First-principles data

BaCd(SeO3)2 (Pnma, No. 62) by r²SCAN → Se–O nearest-neighbor distance 1.66 Å, Cd–O nearest-neighbor distance 2.26 Å, Ba–O nearest-neighbor distance 2.76 Å